Simulation summary

Y6Sn2ON (Fm-3m); r2SCAN meta-GGA; V_zz at the Y nucleus: -11.0 ×10²¹ V/m²; η_Q(Y): 0.00; V_zz at the Sn nucleus: 0.00 ×10²¹ V/m²; V_zz at the O nucleus: 0.00 ×10²¹ V/m²; V_zz at the N nucleus: 0.00 ×10²¹ V/m²
Nb3B2S (P63/mmc); r2SCAN meta-GGA; 450 nm reflectance: 47 %; 550 nm reflectance: 50 %; 633 nm reflectance: 52 %; 650 nm reflectance: 53 %